DFT results

- Ge(110) with one H on each top Ge atom, etch step (*Ge)(*GeH)2GeI + I2(g) → (*Ge)(*GeH)GeI2 + *GeHI (I2 breaking the Ge-Ge chain bond), surface area of 1.36 nm² per cell: r²SCAN+rVV10 (remark: a ligand bridges two atoms, which the equation doesn't show; other bonds change too) ΔZPE of reaction (separated reactants → product) 0.01 eV
- (2×1)-reconstructed Si(100) surface with each dimer atom capped by a single H, etch step (*Si)2(*SiH)SiH + OH(g) → (*Si)2(*SiH)Si• + H2O(g) (OH• taking H), simulation cell of 1.18 nm²: r²SCAN+rVV10 ZPE correction to the reaction energy (separated reactants → separated products) 0.13 eV